{"formula": "ZnSiO₃", "sg": "R32", "case": "+3% [11-20] uniaxial strain", "xc": "DFT (PBE)", "electron effective mass m* [m_0]": 0.31}
{"formula": "WMoS4", "sg": "P-6m2", "case": "+2.25% biaxial strain in the (0001) plane", "xc": "DFT-LDA", "mean electronic dielectric constant ε∞": 12.67}